| formula | symmetry | theory | mean atomic volume [Å^3/atom] |
|---|---|---|---|
| GaIn4N5 | Pna21 | r²SCAN+rVV10 | 14.5 |
| Tl2BaHfTe4 | I-42m | HSEsol | 35.4 |